Calculations on O_i near the a-HfO2/a-InGaZn4O7 interface (in InGaZn4O7 (amorphous), d = 5.1 Å from interface 2, bonded neighbours 2 Ga + 2 Zn and 2 Ga + 2 Zn in charge states 0 and -2, respectively) with HSE06 hybrid DFT (remark: one site in one model; the defect moves or rebonds away from this site) yield a total spin moment in charge state -1 of 1 Bohr magnetons, an O–Ga bond length, the shortest bond of the O atom, in charge state -1 of 1.928 Å, an IAO partial charge on O (charge state -1) of -0.98 e and a peak single-atom spin from Hirshfeld population analysis, on O, in the -1 charge state of 0.49 Bohr magnetons.
With RPBE, we obtain for diffusion of the Cu vacancy along the Σ5 (310)[001] symmetric tilt grain boundary in θ-CuAl2 (remark: not checked against measurements) a migration energy along [001] of 0.92 eV, a migration energy along [1-30] of 1.70 eV, a lowest activation energy for migration along the boundary minus that in the bulk of 0.26 eV and a migration barrier in the easiest direction minus the bulk's, plus the segregation energy of 0.00 eV.
Calculations on the point defect Mo_Ga in monoclinic gallium oxide (tetrahedral Ga site, charge state +1, 2 unpaired electrons, free-carrier scattering excluded, 1×10²⁰ cm⁻³ defects) with HSE06 (partly with r²SCAN force constants) + T-matrix and Boltzmann transport (remark: the same calculation in r2SCAN missed its lab check on dopants that give free carriers; leaves out scattering by the defect's spin or reorientation; the longest shear waves are probably too slow) yield an average phonon-defect scattering rate at 1 THz due to the mass difference only of 0.012 ns⁻¹.
Calculations on the reaction CH4* → CH3* + H* on Si-terminated tetragonal MoSi2(112) precovered with 6.5 CH3 per nm² (periodic surface cell of 1.24 square nanometres) with optB88-vdW//rev-vdW-DF2 (remark: the same calculation in rev-vdW-DF2 missed its lab check on clean surfaces' barriers; the layer has a lower arrangement that the search missed; the surface itself rearranges; may include a further rebuilding of the surface) yield an Ea,app (from the gas-phase reactant) of 1.93 eV and a coverage-induced shift of the transition-state energy from its clean-surface value, both relative to the gas phase of 0.56 eV.
Calculations on vacancy-assisted tin migration in ZrC (zirconium carbide) (Fm-3m) (C-site substitutional–vacancy pair, vacancy also on the C site) with r2SCAN meta-GGA yield a q_Bader(Sn) at the transition state of -0.48 e, a magnetic moment of Sn at the transition state of 0 Bohr magnetons, a defect relaxation volume in the saddle-point configuration of 27.3 Å3, a nearest tin-carbon distance at the transition state of 2.16 Å and a nearest tin-zirconium distance at the transition state of 2.61 Å.
Calculations on the band of the antisymmetric C-H stretch of CH3 bonded to N (the 2nd highest in wavenumber of 3 such; 2 modes per cell) at the reacting site after the step SiMe2(NMe2)2 → SiMe2(NMe2)* + NMe2* on clean monoclinic HfO2(-111) surface (slab model with a cell area of 1.3 nm²) with r²SCAN+rVV10 (remark: such values missed their lab check in r2SCAN+rVV10; the product may have lower forms) yield a harmonic band position averaged over modes with intensities as weights of 3051 cm^-1, an anharmonic wavenumber estimated from a Morse potential of 2918 cm^-1 and a harmonic vibrational frequency upon H-to-D isotopic substitution of 2254 cm^-1.
With r²SCAN+rVV10, we obtain for the reaction AlMe3 → AlMe2* + Me* (dissociative adsorption) on bare Au(111) (1.16 nm² cell) a TS bond length of the Al–C bond that is cleaved of 2.88 Å and a lower bound on the imaginary frequency of the transition state of 69 cm^-1.
With r2SCAN meta-GGA, we obtain for an In atom (bonded to 5 O; 2.74 Å from the defect) at interstitial H (charge +1; as a hydroxyl; nearest metals Zn at 2.5 Å, Zn at 2.5 Å, In at 2.7 Å, In at 3.0 Å and In at 3.0 Å) in amorphous In-Zn oxide (In:Zn = 1:1) (remark: not checked against measurements; a learned potential made the glass; without the cell's charged background, about 0.2 eV higher per unit of positive charge; with the core hole its sign may differ) an In 1s binding energy shift in the initial-state approximation, relative to the In mean in the pristine film of -0.10 eV and an initial-state chemical shift of the In 1s XPS binding energy from the same atom's defect-free value of 0.05 eV.